| Crystal | System | Method | Remark | Result |
|---|---|---|---|---|
| glassy Si$_{42.86}$N$_{57.14}$ (at.%) | bismuth on the silicon site (BiSi) | DFT-HSE06 | this method missed its lab check in oxides; a learned potential made the glass | standard deviation of the vertical +1 → 0 trap level above the valence band edge, taken over sites 0.69 eV; standard deviation of the vertical 0 → -1 trap level above the valence band edge, taken over sites 0.47 eV; standard deviation of the vertical -1 → 0 trap level above the valence band edge, taken over sites 0.33 eV |
| amorphous Ga34In33Zn33 oxide | - | r2SCAN+rVV10 | a learned potential made the glass | density ρ 5.93 g/cm^3 |
| glassy Ge$_{23}$Sb$_{38}$S$_{39}$ | - | r2SCAN with HSE06's shift | a learned potential made the glass; this method failed a lab check: Tauc gap, between like materials | theoretical Tauc bandgap E$_{g}$ 0.621 eV |
| amorphous Co89Hf11 | - | DFT-r2SCAN | a learned potential made the glass; some cells are partly ordered | c$_{v}$ (harmonic, 100 K) 0.203 J/(g K); c$_{v}$ (harmonic, 150 K) 0.265 J/(g K); c$_{v}$ (harmonic, 200 K) 0.295 J/(g K); c$_{v}$ (harmonic, 250 K) 0.312 J/(g K); c$_{v}$ (harmonic, 300 K) 0.321 J/(g K); c$_{v}$ (harmonic, 400 K) 0.332 J/(g K) |